Calculated properties

SnRhZrLi (No. 216), -1.5% biaxial strain in the (001) plane; hybrid DFT (HSE06); theoretical electronic band gap: 1.80 eV